TeSe2O6 [P21/c]; DFT (r2SCAN); number of electrons in occupied 2p states per O atom: 4.7; DOS-weighted average of E − E_VBM over occupied O 2p states: -3.87 eV
trigonal Zr3CNS [P-3m1, #164]; DFT (r2SCAN); number of electrons in occupied 3p states per S atom: 4.6; S 3p-band center vs. E_F (occupied states): -5.32 eV
monoclinic Sn2Cd2RbCs3 [Pm, #6]; DFT (r2SCAN); number of electrons in occupied 5s states per Sn atom: 1.7; DOS-weighted average of E − E_VBM over occupied Sn 5s states: -6.23 eV; number of electrons in occupied 5p states per Sn atom: 3.9; DOS-weighted average of E − E_VBM over occupied Sn 5p states: -0.94 eV
monoclinic NpCrNa2O6 [P21/c, #14]; r2SCAN+U; number of electrons in occupied 3d states per Cr atom: 4.0; DOS-weighted average of E − E_VBM over occupied Cr 3d states: -2.54 eV; number of electrons in occupied 6d states per Np atom: 1.8; DOS-weighted average of E − E_VBM over occupied Np 6d states: -4.33 eV; number of electrons in occupied 5f states per Np atom: 3.5; DOS-weighted average of E − E_VBM over occupied Np 5f states: -3.03 eV